Calculated properties

iron cobalt platinum boride Fe2CoPtB2 (Fmm2) by HSE06 (remark: doubtful: it includes the strain energy of another functional's geometry) -> enthalpy of formation -0.1 eV/atom